Computed values

crystal; case; functional; remark; result
amorphous HfO2 surface with an OH density of 6.7 nm⁻²; (dimethylamino)dimethyl(3,3,3-trifluoropropyl)silane adsorbed, 1.19 nm² cell; transition-state theory on ωB97M-V//r2SCAN+rVV10; "not checked against measurements; one patch of a glass that a learned potential made"; "Arrhenius desorption activation energy of the intact molecule at 250 °C 1.38 eV; log10 of the rate coefficient for molecular desorption in s⁻¹ at 150 °C 3.7; log10 of the rate coefficient for molecular desorption in s⁻¹ at 250 °C 6.9; log10 of the rate coefficient for molecular desorption in s⁻¹ at 350 °C 9.0; log10 of the rate coefficient for molecular desorption in s⁻¹ at 450 °C 10.5"
W(110) (clean surface); "WF6 adsorbed on a full inhibitor layer of butanethiol (bound by BuSH → C4H9S* + ½ H2; 6.1 per nm²), less one molecule per cell,, 1.48 nm² cell"; transition-state theory on rev-vdW-DF2//r2SCAN+rVV10; "not checked against measurements; the inhibitors move aside, over an unknown barrier; the reference layer relaxed to a lower form; with estimated vibrations"; "Arrhenius desorption activation energy of the intact molecule at 400 °C 1.35 eV; log10 of the rate coefficient for molecular desorption in s⁻¹ at 250 °C 4.6; log10 of the rate coefficient for molecular desorption in s⁻¹ at 400 °C 7.6; log10 of the rate coefficient for molecular desorption in s⁻¹ at 550 °C 9.4"
methylated amorphous SiO2 (a model of SiOCH), with 2.8 Si-CH3 and 1.4 OH per nm², carrying the product of O-H* + Ru(EtCp)(NC4H4) → O-Ru(EtCp)* + pyrrole; H2 adsorbed, 1.45 nm² cell; transition-state theory on HSE06-D3(BJ)//r2SCAN+rVV10; "not checked against measurements; one patch of a glass that a learned potential made; the reference surface relaxed to a lower form; the slab may have a lower form"; "Arrhenius desorption activation energy of the intact molecule at 250 °C 0.50 eV; log10 of the rate coefficient for molecular desorption in s⁻¹ at 150 °C 9.4; log10 of the rate coefficient for molecular desorption in s⁻¹ at 250 °C 10.5; log10 of the rate coefficient for molecular desorption in s⁻¹ at 350 °C 11.3; log10 of the rate coefficient for molecular desorption in s⁻¹ at 450 °C 11.8"
Mo(110), with half a layer of O in threefold hollows (2×1); "bis(ethylcyclopentadienyl)ruthenium adsorbed on a full inhibitor layer of (dimethylamino)trimethylsilane (bound by SiMe3(NMe2) → SiC3H9* + C2H6N*; 1.1 per nm²), less one molecule per cell,, 1.82 nm² cell"; transition-state theory on r2SCAN+rVV10; "not checked against measurements; with estimated vibrations"; "Arrhenius desorption activation energy of the intact molecule at 250 °C 1.01 eV; log10 of the desorption prefactor of the molecularly adsorbed species in s⁻¹ at 250 °C 18.2; log10 of the rate coefficient for molecular desorption in s⁻¹ at 150 °C 6.2; log10 of the rate coefficient for molecular desorption in s⁻¹ at 250 °C 8.5; log10 of the rate coefficient for molecular desorption in s⁻¹ at 350 °C 10.1"